First-principles data

According to r²SCAN, monoclinic Sc2V2C3 (space group C2/m) has a bulk modulus of 171 GPa.